HSE06 run on Hf3Fe2Ni (P4/mmm), neutral Hf vacancy (next to 8 Fe), 24-atom cell finished: electronic density of states near the Fermi level (within about 0.4 eV) = 0.458 states/eV per atom
N12 run on Zr3NiO (Cmcm), Ge substituting for Ni, 1 in 6 finished: electronic density of states near the Fermi level (within about 0.4 eV) = 0.713 states/eV per atom
r2SCAN+SOC run on MoN (P63/mmc) finished: electronic density of states near the Fermi level (within about 0.4 eV) = 0.385 states/eV per atom
PBEsol run on AgCu (R-3m), Ni substituting for Cu (site 2 of 3), 20% Ni finished: electronic density of states near the Fermi level (within about 0.4 eV) = 0.455 states/eV per atom, degree of spin polarisation around E_F = -10.28 %, total magnetic moment per cell = 0.187 Bohr magnetons, highest spin moment of any atom = 0.205 Bohr magnetons
r2SCAN+D3(BJ)-ATM run on Ti2ZrMoSe8, sheet finished: electronic density of states near the Fermi level (within about 0.4 eV) = 0.271 states/eV per atom, degree of spin polarisation around E_F = 53.35 %, highest spin moment of any atom = 1.639 Bohr magnetons
HLE17 run on ScAl2B6 (P6/mmm) finished: electronic density of states near the Fermi level (within about 0.4 eV) = 0.162 states/eV per atom
HSEsol run on hexagonal Ti2W2AlC3 (P-6m2), substitutional N impurity at the C site (NC) (next to 6 Ti), 5.56% N doping finished: electronic density of states near the Fermi level (within about 0.4 eV) = 0.408 states/eV per atom
HSE06 run on monoclinic TaMoN (Cm) finished: electronic density of states near the Fermi level (within about 0.4 eV) = 0.459 states/eV per atom
PBEsol run on orthorhombic MnGaAl (Amm2) finished: electronic density of states near the Fermi level (within about 0.4 eV) = 0.566 states/eV per atom, degree of spin polarisation around E_F = 1.05 %, highest spin moment of any atom = 1.370 Bohr magnetons
PBEsol run on Ta3Nb2TiC6 (P1), neutral C vacancy (site 3 of 6), 24-atom cell (remark: doubtful: it relaxed to a cell whose proportions differ from the given one's by over 8%) finished: electronic density of states near the Fermi level (within about 0.4 eV) = 0.327 states/eV per atom
PBEsol run on tetragonal Ca2Pd9Bi (P4/mmm), substitutional Pt impurity at the Pd site (PtPd) (site 1 of 4), 1 out of 18 finished: electronic density of states near the Fermi level (within about 0.4 eV) = 0.693 states/eV per atom
mBEEF run on cubic La4Rh3 (I-43d), neutral antisite Rh on the La sublattice (RhLa), periodic cell with 28 atoms finished: electronic density of states near the Fermi level (within about 0.4 eV) = 0.606 states/eV per atom
PBEsol run on Chevrel-phase LaMo6Se8, substitutional P impurity at the Se site (PSe) (4-fold site), 1 out of 16 finished: electronic density of states near the Fermi level (within about 0.4 eV) = 0.386 states/eV per atom
PBEsol run on PtAuBi2 (R-3m), neutral Bi vacancy, 28-atom cell finished: electronic density of states near the Fermi level (within about 0.4 eV) = 0.495 states/eV per atom
PBEsol run on Nb2GaC MAX phase, substitutional Si impurity at the Ga site (SiGa), 1 out of 8 finished: electronic density of states near the Fermi level (within about 0.4 eV) = 0.403 states/eV per atom
SG4 run on Nb4AlC2As (P-6m2), neutral Nb vacancy (site 1 of 2), 32-atom cell finished: electronic density of states near the Fermi level (within about 0.4 eV) = 0.383 states/eV per atom
PBEsol run on rhombohedral Ni3Au3Te8 (R-3m), substitutional Bi impurity at the Au site (BiAu) (6-fold site), 1 out of 6 finished: electronic density of states near the Fermi level (within about 0.4 eV) = 0.605 states/eV per atom
vdW-DF3-opt2 run on orthorhombic Cu9AlIn2 (Immm) finished: electronic density of states near the Fermi level (within about 0.4 eV) = 0.262 states/eV per atom
HSE06 run on monoclinic Sc3Zn7Ga2 (C2/m) finished: electronic density of states near the Fermi level (within about 0.4 eV) = 0.487 states/eV per atom
r2SCAN+SOC run on orthorhombic TiWB2 (Pmc21), neutral antisite Ti on the W sublattice (TiW), periodic cell with 32 atoms finished: electronic density of states near the Fermi level (within about 0.4 eV) = 0.222 states/eV per atom
HSE12s run on orthorhombic Ti2TaNbC4 (Pmm2), substitutional N impurity at the C site (NC) (site 4 of 4), 1 out of 16 finished: electronic density of states near the Fermi level (within about 0.4 eV) = 0.222 states/eV per atom
r2SCAN+SOC run on Nb5Si3 (Fmmm), Sb substituting for Si (site 3 of 3), 1 in 12 finished: electronic density of states near the Fermi level (within about 0.4 eV) = 0.434 states/eV per atom
PBEsol run on tetragonal Ba2SrIn (P4/mmm), substitutional La impurity at the Sr site (LaSr), 1 out of 8 finished: electronic density of states near the Fermi level (within about 0.4 eV) = 1.227 states/eV per atom
HSE06 run on tetragonal Ba2Fe2OS2F2 (I4/mmm) finished: electronic density of states near the Fermi level (within about 0.4 eV) = 0.000 states/eV per atom, highest spin moment of any atom = 3.518 Bohr magnetons
HSE12s run on Nb6WRh (I4/mmm) finished: electronic density of states near the Fermi level (within about 0.4 eV) = 0.595 states/eV per atom
vdW-DF3-opt2 run on monoclinic BaSbP2 (C2/m) finished: electronic density of states near the Fermi level (within about 0.4 eV) = 0.145 states/eV per atom
HSE06 run on trigonal YPdSn (P31m) finished: electronic density of states near the Fermi level (within about 0.4 eV) = 0.316 states/eV per atom
r2SCAN run on monoclinic MoAl5 (C2/c), substitutional Mn impurity at the Mo site (MnMo), 1 out of 6 finished: electronic density of states near the Fermi level (within about 0.4 eV) = 0.271 states/eV per atom, degree of spin polarisation around E_F = 7.23 %, total magnetic moment per cell = 1.764 Bohr magnetons, highest spin moment of any atom = 2.756 Bohr magnetons
r2SCAN+SOC run on rhombohedral PtAu5Zn2 (R3m), dopant pair: middle (remark: doubtful) finished: electronic density of states near the Fermi level (within about 0.4 eV) = 0.333 states/eV per atom
HSEsol run on tetragonal La2VPt3Si4 (P-4m2) finished: electronic density of states near the Fermi level (within about 0.4 eV) = 0.348 states/eV per atom, degree of spin polarisation around E_F = -4.74 %, highest spin moment of any atom = 2.318 Bohr magnetons
optB88-vdW run on tetragonal TiRh4Zn2Al (P4/mmm) finished: electronic density of states near the Fermi level (within about 0.4 eV) = 0.263 states/eV per atom
r2SCAN run on orthorhombic La4RuAu3 (Pmm2) finished: electronic density of states near the Fermi level (within about 0.4 eV) = 0.709 states/eV per atom, G_VRH = 20.15 GPa, Young's modulus (Voigt–Reuss–Hill average) = 55.09 GPa, polycrystalline Poisson's ratio ν (Hill average) = 0.367, longitudinal wave speed c_L in a polycrystal = 3.144 km/s, polycrystalline transverse sound velocity = 1.442 km/s